Computed values

Calculations on KIrS2 [R-3m, #166] with the relaxation of a second structure type (r²SCAN) yield a calculated shift in the Kohn–Sham gap upon conversion to the chalcopyrite polymorph of -1.51 eV and a volume change on transformation to the chalcopyrite structure of 16.7 %.
Calculations on CaTiAs2 [R-3m, #166] with the relaxation of a second structure type (r²SCAN) yield a calculated shift in the Kohn–Sham gap upon conversion to the chalcopyrite polymorph of 0.62 eV and a volume change on transformation to the chalcopyrite structure of 22.6 %.
With the relaxation of a second structure type (r²SCAN), we obtain for LaAgO2 [R-3m] a calculated shift in the Kohn–Sham gap upon conversion to the chalcopyrite polymorph of -2.10 eV and a volume change on transformation to the chalcopyrite structure of -3.6 %.